Computed values

When InSb3Se2Te4 in Cm is calculated with PBEsol, the volume is 29.7 Å³/atom. We ran r2SCAN+rVV10 on β-Ge3N4 (started as P63) and found that its volume is 12.5 Å³/atom.